Calculated properties

SevenNet-l3i5 (machine-learned potential) run on Cs₂TaNbO₆ (#25) finished: lowest Γ-point phonon frequency excluding acoustic modes (imaginary reported as negative) = 50.11 cm-1
DFT (PBE) run on hexagonal FeSe (#194) finished: lowest Γ-point phonon frequency excluding acoustic modes (imaginary reported as negative) = 94.34 cm-1